Calculated properties

r2SCAN+rVV10 run on SiH2Cl2 adsorbed on AlN(0001), with OH on three in four of the top Al atoms and H2O on the rest, coverage 1.00 per nm², reacted: split into SiH2Cl (on O) and Cl (unbound), 1 Si-Cl bond opened (remark: not checked against measurements; the slab has an unscreened polarization field; the surface is metastable, as it has a lower form; other products may be lower) finished: reactive adsorption energy from the gas (negative if exothermic) = -1.34 eV
r2SCAN + transition-state theory with a kT/h prefactor run on interfacial Si dangling bond (O₂Si back-bonds) at the Si(111)/SiO₂ interface, 1.4 Å into the amorphous SiO2 from interface 1, total charge -1, reaction: Si-H + H in a bond of the channel → bare Si + H2 (remark: one path at one site in one model; the bonds that change differ from those named; a lower spin state wasn't relaxed; the same calculation in HSE06 missed its lab check) finished: base-10 logarithm of the zero-point-corrected forward rate in s⁻¹ at 125 °C = -5.1, base-10 logarithm of the zero-point-corrected forward rate in s⁻¹ at 400 °C = 2.5
transition-state theory with Eckart tunneling on r2SCAN-D4//ωB97X-D3(BJ) run on gas-phase abstraction Rh(C2H4)2(acac) + O → Rh(CH3C(O)CHC(CH2)O)(C2H4)2 + OH, acac: acetylacetonate (remark: not checked against measurements) finished: log10 rate constant (cm3 molecule-1 s-1, 100 °C, high-P limit) = -9.3, log10 rate constant (cm3 molecule-1 s-1, 200 °C, high-P limit) = -9.4, log10 rate constant (cm3 molecule-1 s-1, 300 °C, high-P limit) = -9.7, log10 rate constant (cm3 molecule-1 s-1, 400 °C, high-P limit) = -9.9
collision-limit rate theory on PW6B95-D3(BJ)//ωB97X-D3(BJ) run on the gas-phase protolysis Nb(NH2)3F2 + NH3 → Nb(NH2)4F + HF (remark: the same calculation in ωB97M-V missed its lab check on rates; no saddle was found, and the real rate may be far lower) finished: decadic logarithm of an upper limit on the reaction rate constant in cm³ per molecule per second at 100 °C in the high-pressure limit = -23.6, decadic logarithm of an upper limit on the reaction rate constant in cm³ per molecule per second at 200 °C in the high-pressure limit = -20.5, decadic logarithm of an upper limit on the reaction rate constant in cm³ per molecule per second at 300 °C in the high-pressure limit = -18.5, decadic logarithm of an upper limit on the reaction rate constant in cm³ per molecule per second at 400 °C in the high-pressure limit = -17.1
r2SCAN meta-GGA run on antipolar orthorhombic Hf₀.₅Zr₀.₅O₂ (space group Pbca) in which yttrium substitutes for 6.25% of the cations and hydrogen for 3.12% of the anions, stress-free, one quasi-random Hf15Zr15Y2O62H2 cell (remark: not checked against measurements) finished: min(a_pc, b_pc, c_pc) = 5.039 angstrom, pseudocubic lattice parameter b_pc, with a_pc ≤ b_pc ≤ c_pc = 5.100 angstrom, longest edge of the pseudocubic cell = 5.258 angstrom
a mean-field microkinetic model on rev-vdW-DF2 (worse than guessing on published processes) run on thermal-mode ALD Mo on Mo(111) (precursor: Mo(CO)₆, co-reactant: CH₃OH), doses: 10 Pa for 2 s then 100 Pa for 10 s, with 5 s purges (remark: this model missed its lab check; the model has no sink for the precursor's carbon, so any that stays limits growth; saturation is unsure, as dense layers rebuild the surface; no growth of Mo, with solid C favoured; that may be false, as this functional puts deposition too far uphill; the precursor alone deposits more if its residues can form a compound) finished: net Mo deposition per ALD cycle at 100 °C = 0.00 atoms/nm², net Mo deposition per ALD cycle at 200 °C = 0.00 atoms/nm²
r2SCAN ΔSCF run on ordered Hf₀.₅Zr₀.₅O₂ (Pc), complex of a titanium atom occupying a hafnium lattice site and an yttrium atom occupying a zirconium lattice site, polar orthorhombic phase, Hf and Zr in alternate (001) planes, charge -1, atom: Y with 8 O at 2.18 to 3.04 Å, part of the defect (remark: such values missed their lab check, which had only other elements) finished: Y 3d core-level binding energy shift relative to substitutional Y on the Hf site in charge state -1 = 0.14 eV, Y 3d BE shift due to initial-state effects, relative to the Y-on-Hf defect at q = -1 = 0.16 eV, core-hole screening contribution to the Y 3d binding-energy shift with respect to substitutional Y_Hf with charge -1 = -0.02 eV
RPBE//r2SCAN+rVV10 run on clean GaAs(001) β2(2×4), reaction CCl4(g) → CCl3* + Cl* (dissociative adsorption; CCl3 goes to the As atom and Cl to the Ga atom) at a threefold atom at the trench's edge and the dimer atom that it bears (bare Ga and bare As), 2.55 nm² cell (remark: not checked against measurements; a carrier lies partly on the slab's underside) finished: binding energy before reaction (negative if bound) = 0.28 eV, reaction energy ΔE, separated reactants → product = -1.12 eV
r2SCAN+rVV10 run on amorphous Al₂O₃ surface with OH at an areal density of 7.2 nm⁻², surface O atom (bonded to H and 2 Al; donating an H bond to O; 2.5 Å below the adsorbate-free surface's top heavy atom) beside the adsorbed product of the step O-H* + Si2Cl6 → O-Si(SiCl3)Cl2* + HCl (SiCl3 = trichlorosilyl), coverage 0.90 per nm² (remark: one small patch, and a learned potential made the glass; the surface is metastable, as it has a lower form; the product may have lower forms) finished: internuclear distance of the oxygen-hydrogen bond = 1.03 angstrom, distance from O to its nearest bonded Al neighbour = 1.78 angstrom, maximum O–Al bond length = 1.80 angstrom, H···O distance as donor D in D–H···O = 1.54 angstrom
rev-vdW-DF2 run on bare Pt(111), ordered monolayer of the phosphonic acid C18H39O3P (R-PO(OH)2 → RPO3* + H2, R = octadecyl), 4.28 molecules per nm², 2 per cell (remark: this kind of calculation missed its lab check; such tilts were far too large) finished: average angle between the molecular tails and the surface normal = 42 deg
r2SCAN+rVV10 run on α-cristobalite SiO₂(101) with a single-silanol density of 4.9 nm⁻², band of the antisymmetric N-C stretch of CH3 bonded to N (mixed with the rock of CH3 bonded to N; the lower in wavenumber of 2 such; one mode per cell) at the reacting site after the step O-H* + HfCp(NMe2)3 → O-Hf(C5H5)(NMe2)2* + HNMe2, 1.6 nm² cell (remark: not checked against measurements; the product may have lower forms) finished: infrared intensity per cell for polarization perpendicular to the surface = 6.2 km/mol
LC-ωPBE-D3(BJ)/SMD//B3LYP-D4 run on F⁻ attack on SiF₃-CH₂CH₂SiH₃ (a cluster representing SiC or SiCO) with Si–C cleavage in water, 3 further explicit waters, etchant at 1 mol/L, associative path (remark: this method missed its lab check; the change with temperature is unreliable) finished: log10 of the Eyring rate constant per bond (s⁻¹) at 80 °C and 1 M etchant = -7.7
LC-ωPBE-D3(BJ)/SMD//B3LYP-D4 run on the aqueous cleavage of the Ge-Ge bond of GeH2(GeH3)-GeH3 (a cluster model of germanium) by F⁻, 1 further explicit water, etchant at 1 mol/L, direct path with no adduct (remark: this method missed its lab check; with so few waters the barrier may be far off; ωB97M-V's barriers for Ge and SiGe are far above those from measured etch rates) finished: overall free-energy barrier ΔG‡ (25 °C, largest climb from the reactants or any earlier minimum) = 138.0 kJ/mol, log10 of the Eyring rate constant per bond (s⁻¹) at 25 °C and 1 M etchant = -11.4
r2SCAN+rVV10 run on clean (2×2)-reconstructed InN(0001) with indium adatoms, neutral Sb atom on N's site, 1.30 nm² cell finished: QTAIM charge of the Sb atom in the sixth atomic layer = -0.77 e
rev-vdW-DF2 run on Ta_Se in free-standing monolayer 2H-WSe₂ (remark: not checked against measurements) finished: ΔH_f of the neutral defect vs. bcc Ta and solid Se = 4.83 eV
RPBE on r2SCAN geometries run on (0001)-oriented 4H-SiC surface bearing one H per top Si atom, recoil ejection of H from the surface, kick along the outward normal to the H atom, which has 1 H-Si bond to the surface and is outermost, 0.98 nm² cell at 0 K (remark: not checked against measurements) finished: frozen-geometry removal energy E_rem of neutral H = 3.75 eV